We ran PBE0-D3(BJ)//ωB97X-D3(BJ) on electron-impact ion-pair formation from gas-phase SiH3Br giving SiH3⁺ and Br⁻ (remark: not checked against measurements) and found that its thermochemical onset at 0 K is 8.82 eV.
When the reaction CoH(PF3)4(g) + 3/2 SiH3Cl(g) → CoSi(s) + 1/2 SiHCl3(g) + 4 PF3(g) + 5/2 H2(g) is calculated with RPBE//rev-vdW-DF2 (remark: this method missed its lab check, putting depositions too far uphill), the reaction energy from total electronic energies is 0.28 eV, the Gibbs reaction energy at 200 °C, all gases at 1 bar each is -3.08 eV, the Gibbs reaction energy at 300 °C, all gases at 1 bar each is -3.71 eV and the Gibbs reaction energy at 400 °C, all gases at 1 bar each is -4.33 eV.
When the band of the antisymmetric N-H stretch of hydrogen-bonded NH2 bonded to Si (6 modes per cell) on β-Si3N4(10-10) with NH2 and NH coverages of 4.5 and 4.5 nm⁻² (cell area 1.3 nm²) is calculated with r2SCAN+rVV10 (remark: such values missed their lab check in r2SCAN+rVV10; rough for a hydrogen-bonded group), the ν_anh (Morse estimate) is 3372 1/cm.
We ran r²SCAN on hcp Ru (10-11)[1-210] symmetric tilt grain boundary containing S (1 solute atom per 0.66 nm²) (remark: not checked against measurements) and found that its E_seg^FS (substitutional site in bulk Ru → most stable site on either fracture surface, negative = bound) is -5.23 eV.
When a Hf atom (in C2H7HfNO; bonded to O and N, and to 3 O of the surface) of the adsorbed product of the step (O)2Hf(NMe2)2* + H2O → (O)2Hf(NMe2)(OH)* + HNMe2 (earlier: Hf(NMe2)4 binds at O-H and loses NMe2 as HNMe2, then the grafted group loses NMe2 as HNMe2 to another O-H) on hydroxylated monoclinic HfO2 (-111) facet with 2.3 terminal OH and 2.3 μ-OH groups per nm² (surface concentration Γ = 0.76 nm⁻²) is calculated with HSE06 ΔSCF on r2SCAN+rVV10 geometries (remark: its lab check passed, but had no case like this; its calibration, in a metal, may not carry over; the product may have lower forms; less sure for a transition metal in a compound), the Hf 4f7/2 core-electron binding energy (CEBE) from the adsorbate-free substrate's vacuum level on a scale anchored to one measured line is 20.94 eV.
We ran r2SCAN+rVV10 on a free-standing (010) film of 6 cation layers cut from monoclinic (P21/c) Hf0.5Zr0.5O2 (Hf and Zr in alternate planes, at +1.5% biaxial strain, bare) (remark: not checked against measurements; the k-mesh can miss a band edge) and found that its ionization energy averaged over both surfaces is 8.11 eV, its average electron affinity (EA) of the top and bottom surfaces is 4.08 eV and its calculated energy band gap (counting any surface states) is 4.03 eV.
When an inhibitor layer of butylphosphonic acid (bound by BuPO3H2 → PC4H10O3* + H*) on AlN(0001), with NH2 on three in four of the top Al atoms and NH3 on the rest (1.00 nm² cell) is calculated with HSE06-D3(BJ)//r2SCAN+rVV10 (remark: r2SCAN+rVV10 missed its lab check on layers' densities and losses; the polar slab has an unscreened field; this layer may not form), the saturation uptake per unit area, until sites run out or further molecules gain over 0.5 eV less than the first is 4.0 molecules per nm².
When the reaction (Cp)* → cyclo[CCHCHCHCH]* + H* on Si-terminated PtSi(011) (axes b < a < c) is calculated with r2SCAN+rVV10//rev-vdW-DF2 (remark: not checked against measurements), the energy change of the surface reaction, each species adsorbed on its own is -0.19 eV.
We ran RPBE//rev-vdW-DF2 on the reaction SiFI2* → SiFI* + I* on Si-terminated tetragonal MoSi2(112) (remark: not checked against measurements) and found that its energy change of the surface reaction, each species adsorbed on its own is -0.44 eV.
We ran r2SCAN on r2SCAN+rVV10 geometries on a freestanding (11-20)-oriented film of wurtzite GaN (P63mc, 10 cation layers thick) (each surface carrying 3 added HF per 29 Å²) (remark: not checked against measurements; some molecules are loosely bound and turn easily; sensitive to the arrangement of H) and found that its magnitude of the vacuum potential step across the slab is 1.27 eV.
When an unsupported nanowire of diameter 1.33 nm with its axis along [110], made of Au (gold) (space group Fm-3m) (23 atoms per unit cell, T = 300 K, transport along the wire axis) is calculated with PBEsol + non-self-consistent spin-orbit coupling on rescaled r2SCAN geometries (remark: not checked against measurements), the ballistic Landauer conductance is 15.9 G₀, the specific ballistic conductance Gb/A is 0.910 ×10¹⁵ S/m², the ballistic conductance per unit area normalised by its bulk value is 0.993 and the bulk-normalized conductivity (CRTA, same τ as bulk) is 0.881.
We ran r2SCAN with a full core hole on an O atom (neighbours Ga at 1.89 Å (which has 4 O), Ga at 2.05 Å (5 O), In at 2.32 Å (5 O), In at 2.35 Å (5 O); 2.8 Å from the defect) at an O vacancy (charge 0; the missing O was bonded to 3 In and 1 Zn; nearest metals Zn at 1.6 Å, In at 1.6 Å, In at 2.3 Å, In at 2.5 Å and Ga at 3.6 Å) in amorphous InGaZnO4 (1 eV broadening, energy scale calibrated to ZnO's measured peak) (remark: not checked against measurements; a learned potential made the glass) and found that its O K-edge XAS peak cross-section (1st of 2 peaks) is 1.31 Mb and its oxygen K-edge photoabsorption cross section at peak 2 of 2 is 0.68 Mb.
When an isolated pair of neutral Nb and Sn atoms (lowest electronic state found, spin-unrestricted) is calculated with scalar-relativistic r2SCAN, the Nα − Nβ at R = 0.8 Å is 1, the Nα − Nβ at R = 0.9 Å is 1, the Nα − Nβ at R = 1 Å is 1, the Nα − Nβ at R = 1.1 Å is 1, the Nα − Nβ at R = 1.2 Å is 1 and the Nα − Nβ at R = 1.3 Å is 3.
We ran one-shot HSE06 on r2SCAN+rVV10 orbitals and geometries on an isolated slab of 6 cation layers cut parallel to the (001) plane of β-Ga2O3 (space group C2/m) (planes indexed in a 12.2 Å × 3.0 Å × 5.8 Å cell, no surface passivation, after in-plane cell relaxation, using pre-relaxation areas) (remark: not checked against measurements; the k-mesh can miss a band edge) and found that its ionization energy averaged over both surfaces is 9.26 eV, its average electron affinity (EA) of the top and bottom surfaces is 6.17 eV and its calculated energy band gap (counting any surface states) is 3.09 eV.
We ran HISS on a •N=Si2 center near the interface of Si3N4 on Si(001) (z = 3.1 Å into amorphous Si3N4, with z = 0 at interface 1) (remark: one site in one model; one charge is only metastable; the same calculation in HSE06 missed its lab check) and found that its +1/0 CTL with respect to the VBM of Si is -1.22 eV.
When Pt diffusion along the Σ5 (210)[001] symmetric tilt grain boundary in fcc Cu is calculated with RPBE (remark: the same calculation in r2SCAN missed its lab check), the energy change on segregation from the lowest-energy site in bulk Cu (negative if energetically favourable) is -0.21 eV.